First-principles data

1. Ca2Mg2As2IBr (Pmm2), superlattice period 2 + 2: PBEsol mean distance from Br to its 4 nearest neighbours 2.869 Å